Formula  Space group  System  Method  Result
Mg14HfSn  Amm2  -  PBE  length of lattice vector a 10.36 Å; b-axis lattice constant 6.230 Å; c-axis length 11.19 Å
ordered Ge0.25Si0.75  C2/m  -  PBE  length of lattice vector a 13.00 Å; b-axis lattice constant 3.920 Å; c-axis length 6.783 Å; crystal density 3.062 g/cm3; mean NN distance 2.385 Å; conventional unit cell angle β 100.1 deg
CsCl-type potassium iodide  -  Te at the I position, sublattice concentration 1/16  PBEsol  length of lattice vector a 4.223 Å; mean distance between the dopant and its 8 nearest neighbours 3.647 Å; volume change per atom -0.236 %
Sn2SiGe3  P3m1  Bi substituting for Sn (next to 3 Ge and 1 Sn), 1 in 12  PBE  length of lattice vector a 4.211 Å; c-axis length 21.44 Å; mean distance between the dopant and its 4 nearest neighbours 2.819 Å; volume change per atom 0.922 %